DFT results

At the r²SCAN+rVV10 and r²SCAN level, AgMg2AlSe4 (I-42m) (remark: signs depend on the cell's orientation) shows a piezoelectric matrix element e14 (stress-charge form) of -0.24 C m⁻² and a piezoelectric matrix element e36 (stress-charge form) of -0.18 C m⁻².
According to r²SCAN+U and HSE06, lithium manganese orthosilicate (Pmn2₁) (remark: signs depend on the cell's orientation) has a piezoelectric matrix element e15 (stress-charge form) of -0.28 C m⁻², a piezoelectric matrix element e24 (stress-charge form) of -0.32 C m⁻², a piezoelectric matrix element e31 (stress-charge form) of -0.52 C m⁻², a piezoelectric matrix element e32 (stress-charge form) of -0.42 C m⁻² and a piezoelectric matrix element e33 (stress-charge form) of 0.95 C m⁻².
At the r²SCAN+rVV10 and r²SCAN level, Mg₃Al₂Se₆ (R3) (remark: signs depend on the cell's orientation) shows a piezoelectric matrix element e11 (stress-charge form) of -0.06 C m⁻², a piezoelectric matrix element e14 (stress-charge form) of 0.01 C m⁻², a piezoelectric matrix element e15 (stress-charge form) of -0.17 C m⁻², a piezoelectric matrix element e22 (stress-charge form) of 0.00 C m⁻², a piezoelectric matrix element e31 (stress-charge form) of -0.17 C m⁻² and a piezoelectric matrix element e33 (stress-charge form) of 0.19 C m⁻².
At the r2SCAN level, Rb2TiSi6O15 (Cc) (remark: signs depend on the cell's orientation) shows a piezoelectric matrix element e31 (stress-charge form) of 0.01 C m⁻², a piezoelectric matrix element e32 (stress-charge form) of 0.08 C m⁻², a piezoelectric matrix element e33 (stress-charge form) of 0.15 C m⁻² and a piezoelectric matrix element e35 (stress-charge form) of 0.02 C m⁻².
At the r2SCAN level, ZnGa2SeS3 (P1) (remark: signs depend on the cell's orientation) shows a piezoelectric matrix element e31 (stress-charge form) of -0.01 C m⁻², a piezoelectric matrix element e32 (stress-charge form) of -0.01 C m⁻², a piezoelectric matrix element e33 (stress-charge form) of -0.01 C m⁻², a piezoelectric matrix element e34 (stress-charge form) of 0.01 C m⁻², a piezoelectric matrix element e35 (stress-charge form) of 0.03 C m⁻² and a piezoelectric matrix element e36 (stress-charge form) of -0.13 C m⁻².
At the r²SCAN and HSE06 level, CuGaAlO₄ (P4₁22) (remark: signs depend on the cell's orientation) shows a piezoelectric matrix element e14 (stress-charge form) of 0.06 C m⁻².
According to PBEsol+U, SrRhRuO₆ (P312) (remark: signs depend on the cell's orientation) has a piezoelectric matrix element e14 (stress-charge form) of 0.10 C m⁻² and a piezoelectric matrix element e22 (stress-charge form) of 0.34 C m⁻².
At the r²SCAN+rVV10 and r²SCAN level, ordered Mg₀.₂₅Hg₀.₇₅Te (Pmn2₁) (remark: signs depend on the cell's orientation) shows a piezoelectric matrix element e15 (stress-charge form) of -0.08 C m⁻², a piezoelectric matrix element e24 (stress-charge form) of -0.08 C m⁻², a piezoelectric matrix element e31 (stress-charge form) of -0.12 C m⁻², a piezoelectric matrix element e32 (stress-charge form) of -0.12 C m⁻² and a piezoelectric matrix element e33 (stress-charge form) of 0.07 C m⁻².
At the r2SCAN level, ordered Mg₀.₈Cd₀.₂S (I4̄m2) (remark: signs depend on the cell's orientation) shows a piezoelectric matrix element e15 (stress-charge form) of -0.30 C m⁻² and a piezoelectric matrix element e31 (stress-charge form) of -0.31 C m⁻².
At the r2SCAN level, AgAlP₂S₆ (Fdd2) (remark: signs depend on the cell's orientation) shows a piezoelectric matrix element e15 (stress-charge form) of -0.05 C m⁻², a piezoelectric matrix element e24 (stress-charge form) of 0.14 C m⁻², a piezoelectric matrix element e31 (stress-charge form) of 0.03 C m⁻², a piezoelectric matrix element e32 (stress-charge form) of 0.20 C m⁻² and a piezoelectric matrix element e33 (stress-charge form) of 0.10 C m⁻².
At the r²SCAN+rVV10 and r²SCAN level, thallium pentasulfide (P2₁2₁2₁) (remark: signs depend on the cell's orientation) shows a piezoelectric matrix element e14 (stress-charge form) of -0.16 C m⁻², a piezoelectric matrix element e25 (stress-charge form) of 0.04 C m⁻² and a piezoelectric matrix element e36 (stress-charge form) of 0.05 C m⁻².
According to r2SCAN, Er₃CuSiS₇ (P6₃) (remark: signs depend on the cell's orientation) has a piezoelectric matrix element e14 (stress-charge form) of -0.08 C m⁻², a piezoelectric matrix element e15 (stress-charge form) of -0.32 C m⁻², a piezoelectric matrix element e31 (stress-charge form) of -0.39 C m⁻² and a piezoelectric matrix element e33 (stress-charge form) of 1.77 C m⁻².
According to r²SCAN+rVV10 and r²SCAN, SrLaAsS (R3m) (remark: signs depend on the cell's orientation) has a piezoelectric matrix element e15 (stress-charge form) of -0.17 C m⁻², a piezoelectric matrix element e22 (stress-charge form) of 0.15 C m⁻², a piezoelectric matrix element e31 (stress-charge form) of 0.01 C m⁻² and a piezoelectric matrix element e33 (stress-charge form) of -0.02 C m⁻².
At the r2SCAN level, NaLi₂AsO₄ (Pmn2₁) (remark: signs depend on the cell's orientation) shows a piezoelectric matrix element e15 (stress-charge form) of 0.21 C m⁻², a piezoelectric matrix element e24 (stress-charge form) of 0.30 C m⁻², a piezoelectric matrix element e31 (stress-charge form) of 0.42 C m⁻², a piezoelectric matrix element e32 (stress-charge form) of 0.23 C m⁻² and a piezoelectric matrix element e33 (stress-charge form) of -0.73 C m⁻².
At the r2SCAN level, Na3VO3S (R3c) (remark: signs depend on the cell's orientation) shows a piezoelectric matrix element e15 (stress-charge form) of -0.07 C m⁻², a piezoelectric matrix element e22 (stress-charge form) of 0.08 C m⁻², a piezoelectric matrix element e31 (stress-charge form) of -0.08 C m⁻² and a piezoelectric matrix element e33 (stress-charge form) of 0.07 C m⁻².
At the r2SCAN level, aluminium phosphate (P2₁) (remark: signs depend on the cell's orientation) shows a piezoelectric matrix element e34 (stress-charge form) of 0.10 C m⁻² and a piezoelectric matrix element e36 (stress-charge form) of 0.10 C m⁻².
According to r²SCAN+U and HSE06, AlVAsO₆ (P4₂nm) (remark: signs depend on the cell's orientation) has a piezoelectric matrix element e15 (stress-charge form) of -0.34 C m⁻², a piezoelectric matrix element e31 (stress-charge form) of -0.10 C m⁻² and a piezoelectric matrix element e33 (stress-charge form) of 0.29 C m⁻².
According to r²SCAN+rVV10 and r²SCAN, ZnGaAlTe₃Se (P1) (remark: signs depend on the cell's orientation) has a piezoelectric matrix element e31 (stress-charge form) of -0.01 C m⁻², a piezoelectric matrix element e32 (stress-charge form) of 0.01 C m⁻², a piezoelectric matrix element e33 (stress-charge form) of -0.02 C m⁻², a piezoelectric matrix element e34 (stress-charge form) of 0.01 C m⁻², a piezoelectric matrix element e35 (stress-charge form) of 0.00 C m⁻² and a piezoelectric matrix element e36 (stress-charge form) of -0.06 C m⁻².
According to r²SCAN+U and HSE06, cerium scandium borate (R32) (remark: signs depend on the cell's orientation) has a piezoelectric matrix element e11 (stress-charge form) of -0.87 C m⁻² and a piezoelectric matrix element e14 (stress-charge form) of 0.40 C m⁻².
At the r²SCAN+U and HSE06 level, K₂VO(P₂O₇) (P4bm) (remark: signs depend on the cell's orientation) shows a piezoelectric matrix element e15 (stress-charge form) of 0.23 C m⁻², a piezoelectric matrix element e31 (stress-charge form) of -0.01 C m⁻² and a piezoelectric matrix element e33 (stress-charge form) of 0.24 C m⁻².
At the r²SCAN+rVV10 and r²SCAN level, MgHg₂S₃ (Cmc2₁) (remark: signs depend on the cell's orientation) shows a piezoelectric matrix element e15 (stress-charge form) of -0.35 C m⁻², a piezoelectric matrix element e24 (stress-charge form) of -0.33 C m⁻², a piezoelectric matrix element e31 (stress-charge form) of -0.40 C m⁻², a piezoelectric matrix element e32 (stress-charge form) of -0.42 C m⁻² and a piezoelectric matrix element e33 (stress-charge form) of 0.60 C m⁻².
According to r²SCAN and PBEsol+U, TlV5S8 (Cm) (remark: signs depend on the cell's orientation) has a piezoelectric matrix element e31 (stress-charge form) of 0.11 C m⁻², a piezoelectric matrix element e32 (stress-charge form) of 0.02 C m⁻², a piezoelectric matrix element e33 (stress-charge form) of -0.10 C m⁻² and a piezoelectric matrix element e35 (stress-charge form) of -0.13 C m⁻².
According to r2SCAN, Na₂C₂O₄N₈·3H₂O (C2) (remark: signs depend on the cell's orientation) has a piezoelectric matrix element e34 (stress-charge form) of 0.05 C m⁻² and a piezoelectric matrix element e36 (stress-charge form) of 0.02 C m⁻².
According to r²SCAN+rVV10 and r²SCAN, CuIn₃Se₅ (P1) (remark: signs depend on the cell's orientation) has a piezoelectric matrix element e11 (stress-charge form) of -0.03 C m⁻², a piezoelectric matrix element e12 (stress-charge form) of 0.12 C m⁻², a piezoelectric matrix element e13 (stress-charge form) of -0.12 C m⁻², a piezoelectric matrix element e14 (stress-charge form) of 0.11 C m⁻², a piezoelectric matrix element e15 (stress-charge form) of 0.07 C m⁻² and a piezoelectric matrix element e16 (stress-charge form) of 0.04 C m⁻².
According to r2SCAN, Tb₃Cu₃Sb₄ (I4̄3d) (remark: signs depend on the cell's orientation) has a piezoelectric matrix element e14 (stress-charge form) of -0.69 C m⁻².
According to r²SCAN+rVV10 and r²SCAN, CdBeTe2 (Cm) (remark: signs depend on the cell's orientation) has a piezoelectric matrix element e11 (stress-charge form) of 0.06 C m⁻², a piezoelectric matrix element e12 (stress-charge form) of 0.01 C m⁻², a piezoelectric matrix element e13 (stress-charge form) of -0.01 C m⁻², a piezoelectric matrix element e15 (stress-charge form) of 0.01 C m⁻², a piezoelectric matrix element e24 (stress-charge form) of 0.02 C m⁻² and a piezoelectric matrix element e26 (stress-charge form) of 0.02 C m⁻².
At the r2SCAN level, ordered Ba₀.₅Ca₀.₅Ga₂O₄ (Imm2) (remark: signs depend on the cell's orientation) shows a piezoelectric matrix element e15 (stress-charge form) of 0.28 C m⁻², a piezoelectric matrix element e24 (stress-charge form) of -0.02 C m⁻², a piezoelectric matrix element e31 (stress-charge form) of 0.12 C m⁻², a piezoelectric matrix element e32 (stress-charge form) of 0.18 C m⁻² and a piezoelectric matrix element e33 (stress-charge form) of -1.22 C m⁻².
At the r2SCAN level, K₅ThF₉ (Cmc2₁) (remark: signs depend on the cell's orientation) shows a piezoelectric matrix element e15 (stress-charge form) of 0.02 C m⁻², a piezoelectric matrix element e24 (stress-charge form) of 0.08 C m⁻², a piezoelectric matrix element e31 (stress-charge form) of -0.06 C m⁻², a piezoelectric matrix element e32 (stress-charge form) of 0.24 C m⁻² and a piezoelectric matrix element e33 (stress-charge form) of 0.07 C m⁻².
According to r²SCAN+rVV10 and r²SCAN, gamma-selenium(IV) oxide (remark: signs depend on the cell's orientation) has a piezoelectric matrix element e15 (stress-charge form) of -0.89 C m⁻², a piezoelectric matrix element e24 (stress-charge form) of -0.34 C m⁻², a piezoelectric matrix element e31 (stress-charge form) of -0.55 C m⁻², a piezoelectric matrix element e32 (stress-charge form) of -0.14 C m⁻² and a piezoelectric matrix element e33 (stress-charge form) of -0.77 C m⁻².
According to r2SCAN, Ti₂Ni₂InBi (I4̄2d) (remark: signs depend on the cell's orientation) has a piezoelectric matrix element e14 (stress-charge form) of 0.88 C m⁻² and a piezoelectric matrix element e36 (stress-charge form) of 0.88 C m⁻².
According to r2SCAN, Na3Sr(CO3)(PO4) (P21) (remark: signs depend on the cell's orientation) has a piezoelectric matrix element e14 (stress-charge form) of 0.06 C m⁻², a piezoelectric matrix element e16 (stress-charge form) of 0.22 C m⁻², a piezoelectric matrix element e21 (stress-charge form) of 0.07 C m⁻², a piezoelectric matrix element e22 (stress-charge form) of -0.05 C m⁻², a piezoelectric matrix element e23 (stress-charge form) of 0.51 C m⁻² and a piezoelectric matrix element e25 (stress-charge form) of 0.44 C m⁻².
According to r²SCAN+rVV10 and r²SCAN, Zn4TeSe3 (P-43m) (remark: signs depend on the cell's orientation) has a piezoelectric matrix element e14 (stress-charge form) of -0.01 C m⁻².